Task: estimate the r2SCAN result for AlN₂V (P6₃/mmc, hexagonal).
Answer: energy of formation -1.37 eV/atom

Q: What does r2SCAN give for Pd₂Se₆V (P3̄m1, trigonal)?
A: The energy of formation is -0.45 eV/atom.

Q: What does r²SCAN+rVV10 give for CoGeNS₂ (C2/m, monoclinic)?
A: The energy of formation is -0.33 eV/atom.

Task: estimate the r2SCAN result for Si₅Sr₃Tm₂ (P2₁/m, monoclinic).
Answer: energy of formation -0.64 eV/atom